Simulation summary

Within DFT-HSE06, potassium hexabromoselenate(IV) (#128) is found to have an electronic permittivity of 4.36, a refractive index of 2.09, a birefringence of 0.041, a reflectance below the gap of 0.124 and an electronic polarisability of 34.8 Å³ per formula unit.

Within DFT-HSE06, V₃HfO₉ (#9) is found to have an electronic permittivity of 3.86, a refractive index of 1.97, a birefringence of 0.059, a reflectance below the gap of 0.106 and an electronic polarisability of 25.5 Å³ per formula unit.

VNbO₅ (#129) was studied in DFT-r2SCAN (remark: has imaginary modes), where its electronic permittivity equals 5.00, its refractive index equals 2.24, its birefringence equals 0.311, its reflectance below the gap equals 0.146, its electronic polarisability equals 12.8 Å³ per formula unit and its highest polar longitudinal frequency equals 1033 cm-1.

CaSr₂O₃ (#70) was studied in DFT-HSE06, where its electronic permittivity equals 3.37, its refractive index equals 1.83, its birefringence equals 0.001, its reflectance below the gap equals 0.087 and its electronic polarisability equals 10.1 Å³ per formula unit.